{"formula": "orthorhombic niobium tungsten titanium oxide (NbWTi2O8)", "sg": "Cmm2", "case": "neutral Nb on the Ti site (Nb_Ti) (site 2 of 2), 24-atom supercell, referenced to the pure elements", "xc": "r2SCAN meta-GGA", "formation energy [eV]": 1.42}
{"formula": "orthorhombic titanium sulfide (Ti3S)", "sg": "Cmcm", "case": "(010) surface, 9.2 Å thin film", "xc": "DFT (PBEsol)", "surface energy per unit area [J/m²]": 2.20}